Calculated properties

[PET-OMAD-S (machine-learned potential)] Mo2Si3C5 [R3m]: compression modulus = 219 GPa
[PET-OMat-S (machine-learned potential)] trigonal LiHf2N3 [P-3m1, no. 164]: compression modulus = 133 GPa